Simulation summary

| Crystal | Space group | System | Functional | E_f [eV atom⁻¹] |
|---|---|---|---|---|
| Ba0.743Ca0.257F2 | Fm-3m | random alloy | r2SCAN | -4.16 |
| IrVSe4 | Cm, monoclinic | - | r2SCAN+rVV10 | -0.64 |
| Ni1.25Mg0.75V2O7 | P21/c, monoclinic | random solid solution | r2SCAN+U | -2.25 |
| Pt0.762Mo0.238S2 | P-3m1, trigonal | random solid solution | r2SCAN+rVV10 | -0.47 |